Simulation summary

[r²SCAN+rVV10] α-cristobalite SiO2(101) slab terminated by 2.4 Me3SiO and 2.4 OH groups per nm² of surface, C atom (in a molecule with no bond to the surface; bonded to 3 C and Hf; one of 2 alike) of intact adsorbed Hf(MeCp)2Me(OMe), θ = 0.61 nm⁻² (remark: one of several forms of this termination): length of the shortest carbon–carbon bond = 1.41 Å, maximum C–C bond length = 1.49 Å, interatomic distance between bonded C and Hf atoms = 2.59 Å, height along the surface normal, measured from the adsorbate-free slab's topmost heavy atom = 0.9 Å
[r²SCAN+rVV10] (0001)-oriented α-Al2O3 with its surface hydroxylated to 15.3 bridging OH per nm², C atom (in a molecule with no bond to the surface; bonded to 3 C) of intact adsorbed benzaldehyde, θ = 0.73 nm⁻²: length of the shortest carbon–carbon bond = 1.40 Å, maximum C–C bond length = 1.47 Å, height along the surface normal, measured from the adsorbate-free slab's topmost heavy atom = 2.9 Å